Formula & Symmetry & System & Method & Remark & Result \\
\hline
tungsten & Im$\bar{3}$m, #229 & randomly placed Al atoms on W sites, concentration of 12.0 per 100 host sites & r2SCAN on PBEsol geometries & - & approximate percentage of the projected density of states at E$_F$ on W atoms 100 %; approximate percentage of the projected density of states at E$_F$ on Al atoms 0.0 % \\
amorphous In-Ga-Zn oxide (In:Ga:Zn = 2:1:1) & - & O atom (of those within 4 Å) whose 1s level changes most at an O vacancy holding two H (charge 0) & DFT-r2SCAN & such values missed their lab check; a learned potential made the glass; some sites include a lasting rearrangement of the glass & absolute value of C_Q(¹⁷O), averaged over 6 sites 2.51 MHz; minimum magnitude of the ¹⁷O quadrupolar coupling constant C_Q over 6 sites 1.51 MHz; maximum magnitude of the ¹⁷O quadrupolar coupling constant C_Q over 6 sites 3.51 MHz; 1σ scatter of absolute ¹⁷O C_Q values over 6 sites 0.65 MHz \\
gaseous Zr(OtBu) & - & name: (tert-butoxo)zirconium & binary-encounter-Bethe (BEB) theory on Hartree-Fock orbitals with an ωB97M-V threshold & not checked against measurements; Hartree-Fock's electronic state may differ from DFT's & total electron-impact ionization cross section at 50 eV 16.9 Å²; total electron-impact ionization cross section at 70 eV 17.5 Å²; total electron-impact ionization cross section at 100 eV 16.8 Å²; total electron-impact ionization cross section at 200 eV 13.1 Å²; total electron-impact ionization cross section at 500 eV 7.68 Å²; total electron-impact ionization cross section at 1000 eV 4.65 Å² \\
am-In$_2$O$_3$ & - & In atom (bonded to 6 O at 2.12 to 2.40 Å), sample 1, generated by quenching, no defect introduced & DFT-r2SCAN & such values missed their lab check, which had only other elements; a learned potential made the glass & indium-115 quadrupolar coupling C_Q -181 MHz; η$_Q$ 0.56 \\
α-cristobalite SiO$_2$(101) with single silanols (one OH per surface Si) at 4.9 per nm² & - & reaction O-Hf(C5H5)(NMe2)2* + H2O2 → O-Hf(C5H5)(NMe2)(OOH)* + HNMe2 (co-reactant's ligand exchange; following O-H* + HfCp(NMe2)3 → O-Hf(C5H5)(NMe2)2* + HNMe2; the grafted Hf is bonded to one O of the surface), slab model with a 1.63 nm² lateral cell & transition-state theory on r2SCAN+rVV10 & this method missed its lab check on barriers; a barrierless path may exist & decadic logarithm of the rate per available site in 1/s, from the gas phase over the barrier, at 1 Torr and 300 °C 4.8; decadic logarithm of the rate per available site in 1/s, from the gas phase over the barrier, at 1 Torr and 400 °C 4.1; base-10 logarithm of the rate constant (s⁻¹) at 100 °C, with the adsorbed state as the initial state 9.2; base-10 logarithm of the rate constant (s⁻¹) at 200 °C, with the adsorbed state as the initial state 9.8; base-10 logarithm of the rate constant (s⁻¹) at 300 °C, with the adsorbed state as the initial state 10.2; base-10 logarithm of the rate constant (s⁻¹) at 400 °C, with the adsorbed state as the initial state 10.4 \\
gas-phase reaction BCl2(StBu) → BCl2 + StBu & - & - & PBE0-D3(BJ) & - & length of the B-S bond to the dissociating ligand before dissociation 1.774 Å; total WMBO to the leaving ligand 1.37; relaxed force constant of the bond that breaks 352 N/m; Bader charge of the leaving ligand in the reactant -0.52 e; bond snapping energy (electronic, unrelaxed fragments) 440 kJ/mol \\
unsupported ($\bar{1}$11) nanosheet comprising 5 cationic layers of m-Hf$_{0.5}$Zr$_{0.5}$O$_2$ (P21/c) & - & alternating Hf/Zr layers, coverage of 2 H$_2$O per 44 Å² surface cell on each side & LDA on r2SCAN+rVV10 geometries & not checked against measurements & energy measured from the monoclinic (P21/c) bulk and a reservoir of free H$_2$O at 0 K 31.5 meV per cation \\
wurtzite-type Al$_{0.67}$Sc$_{0.33}$N with zinc substituted on 4.17% and hafnium on 4.17% of the cation sites & - & zero stress, single Al$_{28}$Sc$_{16}$Hf$_2$Zn$_2$N$_{48}$ SQS, monodomain state & DFT (LDA) & the same calculation in r2SCAN+rVV10 missed its lab check & piezoelectric charge constant d33 50.9 pm/V; piezoelectric charge constant d31 -17.9 pm/V; piezoelectric charge constant d15 -2.5 pm/V; effective piezoelectric coefficient d33,f of a clamped film along c 19.36 pm/V \\